crystal; space group; functional; result
B2 AuYb; -; r²SCAN; "mean Yb Bader volume 16.1 Å³; mean Au Bader volume 29.1 Å³"
C17H16N2O4S; P-1; r²SCAN+rVV10; "mean C Bader volume 9.0 Å³; mean H Bader volume 6.2 Å³; mean O Bader volume 15.9 Å³; mean N Bader volume 14.0 Å³; mean S Bader volume 23.1 Å³"
RbNa2PuI6; R3; r²SCAN+U; "mean Rb Bader volume 30.7 Å³; mean Na Bader volume 10.7 Å³; mean Pu Bader volume 23.4 Å³; mean I Bader volume 58.3 Å³"
Fe12GaSi3; R-3m; r²SCAN; "mean Fe Bader volume 10.9 Å³; mean Ga Bader volume 12.4 Å³; mean Si Bader volume 12.8 Å³"
Mn4V5W; P4/mmm; r²SCAN; "mean V Bader volume 11.3 Å³; mean W Bader volume 18.8 Å³; mean Mn Bader volume 14.9 Å³"
CaGa2PtRh; I-4m2; r²SCAN; "mean Ca Bader volume 13.7 Å³; mean Rh Bader volume 20.6 Å³; mean Pt Bader volume 23.8 Å³; mean Ga Bader volume 16.6 Å³"
Ca6Mg23; Fm-3m; r²SCAN; "mean Ca Bader volume 19.3 Å³; mean Mg Bader volume 28.4 Å³"
GeNSc3; Pm-3m; r²SCAN; "mean Sc Bader volume 11.5 Å³; mean Ge Bader volume 33.9 Å³; mean N Bader volume 13.9 Å³"
BaIn4IrPd2; R-3m; r²SCAN; "mean Ba Bader volume 31.1 Å³; mean Ir Bader volume 21.0 Å³; mean Pd Bader volume 22.4 Å³; mean In Bader volume 22.4 Å³"
La6Fe2Au; Immm; r²SCAN; "mean La Bader volume 29.3 Å³; mean Fe Bader volume 24.0 Å³; mean Au Bader volume 39.3 Å³"
As2CrF; C2; r²SCAN; "mean Cr Bader volume 11.4 Å³; mean As Bader volume 24.4 Å³; mean F Bader volume 12.8 Å³"
Au7SnSr2; P-4m2; r²SCAN; "mean Sr Bader volume 19.0 Å³; mean Au Bader volume 24.5 Å³; mean Sn Bader volume 22.0 Å³"
Ta11Nb5; Pm; r²SCAN; "mean Ta Bader volume 18.4 Å³; mean Nb Bader volume 17.1 Å³"
PdPt8Rh4; C2/m; r²SCAN; "mean Rh Bader volume 13.5 Å³; mean Pd Bader volume 13.7 Å³; mean Pt Bader volume 15.7 Å³"
BBaSe3; P21/c; r²SCAN+rVV10; "mean Ba Bader volume 27.5 Å³; mean B Bader volume 8.6 Å³; mean Se Bader volume 33.0 Å³"
Bi2O6Sr; P-31m; r²SCAN; "mean Sr Bader volume 18.2 Å³; mean Bi Bader volume 12.8 Å³; mean O Bader volume 16.7 Å³"
diselenium dibromide; Aea2; r²SCAN+rVV10; "mean Se Bader volume 26.0 Å³; mean Br Bader volume 33.8 Å³"
VFeP; Pnma; r²SCAN; "mean V Bader volume 9.3 Å³; mean Fe Bader volume 10.2 Å³; mean P Bader volume 14.3 Å³"
Au5Cu; Amm2; r²SCAN; "mean Cu Bader volume 11.8 Å³; mean Au Bader volume 17.7 Å³"
Cs2WO4; C2/m; r²SCAN; "mean Cs Bader volume 35.8 Å³; mean W Bader volume 12.3 Å³; mean O Bader volume 19.8 Å³"
BiCa; C2/m; r²SCAN+rVV10; "mean Ca Bader volume 15.8 Å³; mean Bi Bader volume 47.2 Å³"
CuPbS3Sc; Cmcm; r²SCAN; "mean Pb Bader volume 22.8 Å³; mean Cu Bader volume 12.2 Å³; mean Sc Bader volume 10.2 Å³; mean S Bader volume 24.9 Å³"
BaVSeS2; Amm2; r²SCAN; "mean Ba Bader volume 26.6 Å³; mean V Bader volume 9.2 Å³; mean Se Bader volume 28.8 Å³; mean S Bader volume 26.4 Å³"
ReCl5; P21/c; r²SCAN+rVV10; "mean Re Bader volume 12.6 Å³; mean Cl Bader volume 26.7 Å³"
In5NiZr; P4/mmm; r²SCAN; "mean Zr Bader volume 17.4 Å³; mean Ni Bader volume 15.2 Å³; mean In Bader volume 23.0 Å³"
Sc2Rh3Si5; C2/c; r²SCAN; "mean Sc Bader volume 11.3 Å³; mean Rh Bader volume 20.2 Å³; mean Si Bader volume 14.1 Å³"
AgBa2GeSi2; Fmmm; r²SCAN; "mean Ba Bader volume 28.2 Å³; mean Ag Bader volume 26.4 Å³; mean Ge Bader volume 28.5 Å³; mean Si Bader volume 25.9 Å³"
AlBaCa; I4mm; r²SCAN; "mean Ba Bader volume 37.5 Å³; mean Ca Bader volume 25.3 Å³; mean Al Bader volume 50.6 Å³"
Co2Na7O6; Cc; r²SCAN+U; "mean Na Bader volume 9.0 Å³; mean Co Bader volume 15.8 Å³; mean O Bader volume 19.6 Å³"
As3C3Cr4Ti2; C2/c; r²SCAN; "mean Ti Bader volume 8.6 Å³; mean Cr Bader volume 9.1 Å³; mean C Bader volume 11.8 Å³; mean As Bader volume 19.2 Å³"
C4H5CdClN2O3; P21/c; r²SCAN+rVV10; "mean Cd Bader volume 15.5 Å³; mean C Bader volume 8.6 Å³; mean O Bader volume 16.8 Å³; mean N Bader volume 12.2 Å³; mean H Bader volume 3.6 Å³; mean Cl Bader volume 31.1 Å³"
Pt2Sc3Zn; P-3m1; r²SCAN; "mean Sc Bader volume 10.7 Å³; mean Pt Bader volume 28.6 Å³; mean Zn Bader volume 18.5 Å³"